Calculated properties

beta-PdBi, after r2SCAN structural relaxation, unit cell with b < a < c; r2SCAN with spin–orbit coupling + Boltzmann transport with a constant relaxation time (remark: the same calculation in r2SCAN missed its lab check on Hall coefficients for a constant mean free path); ordinary RH (B ∥ a, B → 0, 295 K): 0.498 ×10⁻¹⁰ m³/C; ordinary RH at 295 K (H ∥ b, low-field limit, negative if electron-like): 2.14 ×10⁻¹⁰ m³/C; RH (ordinary, B → 0, B ∥ c, T = 295 K, negative if electron-like): 4.12 ×10⁻¹⁰ m³/C; ordinary ⟨RH⟩ (295 K, B → 0, orientation average): 2.25 ×10⁻¹⁰ m³/C
SrPt2Cd4 (P42/mnm), r2SCAN structure; HSE06 + Boltzmann transport with a constant mean free path (remark: the same calculation in r2SCAN missed its lab check; a component's sign depends on the scattering that is assumed); ordinary RH (B ∥ a, B → 0, 295 K): 0.574 ×10⁻¹⁰ m³/C; RH (ordinary, B → 0, B ∥ c, T = 295 K, negative if electron-like): -0.220 ×10⁻¹⁰ m³/C; ordinary ⟨RH⟩ (295 K, B → 0, orientation average): 0.309 ×10⁻¹⁰ m³/C
B2 CuBe, r²SCAN geometry; r2SCAN + Boltzmann transport with a constant relaxation time (remark: this method missed its lab check on Hall coefficients for a constant mean free path); ordinary Hall effect (OHE) coefficient at 295 K (weak field, negative for electrons): 0.317 ×10⁻¹⁰ m³/C
SrPtSi (P2_13, #198), r²SCAN geometry; LAK + Boltzmann transport with a constant relaxation time (remark: the same calculation in r2SCAN missed its lab check on Hall coefficients for a constant mean free path); ordinary Hall effect (OHE) coefficient at 295 K (weak field, negative for electrons): 12.2 ×10⁻¹⁰ m³/C
Rh2Ge (Pnma, #62), after r2SCAN structural relaxation, unit cell with b < a < c; HSE06 + Boltzmann transport with a constant mean free path (remark: the same calculation in r2SCAN missed its lab check); ordinary RH (B ∥ a, B → 0, 295 K): 2.21 ×10⁻¹⁰ m³/C; ordinary RH at 295 K (H ∥ b, low-field limit, negative if electron-like): 0.786 ×10⁻¹⁰ m³/C; RH (ordinary, B → 0, B ∥ c, T = 295 K, negative if electron-like): -4.08 ×10⁻¹⁰ m³/C; ordinary ⟨RH⟩ (295 K, B → 0, orientation average): -0.361 ×10⁻¹⁰ m³/C
triclinic IrTe2, r2SCAN-relaxed structure, a < b < c; LAK + Boltzmann transport with a constant mean free path (remark: the same calculation in r2SCAN missed its lab check; without dispersion, so weakly bound layers or chains may lie too far apart; the mean Hall coefficient's sign depends on the scattering that is assumed; so anisotropic that a polycrystal's value can lie far from the mean); ordinary ⟨RH⟩ (295 K, B → 0, orientation average): 3.19 ×10⁻¹⁰ m³/C
W5Si3 (I4/mcm), r2SCAN structure; r2SCAN + Boltzmann transport with a constant mean free path (remark: this method missed its lab check; a component's sign depends on the scattering that is assumed); ordinary RH (B ∥ a, B → 0, 295 K): -4.73 ×10⁻¹⁰ m³/C; RH (ordinary, B → 0, B ∥ c, T = 295 K, negative if electron-like): -0.602 ×10⁻¹⁰ m³/C; ordinary ⟨RH⟩ (295 K, B → 0, orientation average): -3.35 ×10⁻¹⁰ m³/C
CrB-type NbB (Cmcm), r2SCAN structure, axes c < a < b; LAK + Boltzmann transport with a constant relaxation time (remark: the same calculation in r2SCAN missed its lab check on Hall coefficients for a constant mean free path); ordinary RH (B ∥ a, B → 0, 295 K): -4.87 ×10⁻¹⁰ m³/C; ordinary RH at 295 K (H ∥ b, low-field limit, negative if electron-like): -4.32 ×10⁻¹⁰ m³/C; RH (ordinary, B → 0, B ∥ c, T = 295 K, negative if electron-like): -8.95 ×10⁻¹⁰ m³/C; ordinary ⟨RH⟩ (295 K, B → 0, orientation average): -6.05 ×10⁻¹⁰ m³/C
NiAs-type NbS, r²SCAN geometry; HSE06 + Boltzmann transport with a constant mean free path (remark: the same calculation in r2SCAN missed its lab check; the lattice has imaginary phonons at 295 K in one or more functionals); ordinary RH (B ∥ a, B → 0, 295 K): -2.17 ×10⁻¹⁰ m³/C; RH (ordinary, B → 0, B ∥ c, T = 295 K, negative if electron-like): -0.211 ×10⁻¹⁰ m³/C; ordinary ⟨RH⟩ (295 K, B → 0, orientation average): -1.52 ×10⁻¹⁰ m³/C
rock salt HfC; r2SCAN + Boltzmann transport with electron-phonon scattering (remark: this method missed its lab check on Hall coefficients for a constant mean free path); ordinary Hall effect (OHE) coefficient at 295 K (weak field, negative for electrons): 2.53 ×10⁻¹⁰ m³/C; Hall mobility limited by electron-phonon scattering at T = 295 K: 20 cm²/Vs
LaOs4B4 (P4_2/n, #86), r²SCAN geometry; r2SCAN with spin–orbit coupling + Boltzmann transport with a constant relaxation time (remark: the same calculation in r2SCAN missed its lab check on Hall coefficients for a constant mean free path); ordinary RH (B ∥ a, B → 0, 295 K): 4.35 ×10⁻¹⁰ m³/C; RH (ordinary, B → 0, B ∥ c, T = 295 K, negative if electron-like): 1.48 ×10⁻¹⁰ m³/C; ordinary ⟨RH⟩ (295 K, B → 0, orientation average): 3.39 ×10⁻¹⁰ m³/C
CsCl-type OsAl, r²SCAN geometry; r2SCAN with spin–orbit coupling + Boltzmann transport with a constant relaxation time (remark: the same calculation in r2SCAN missed its lab check on Hall coefficients for a constant mean free path); ordinary Hall effect (OHE) coefficient at 295 K (weak field, negative for electrons): 1.46 ×10⁻¹⁰ m³/C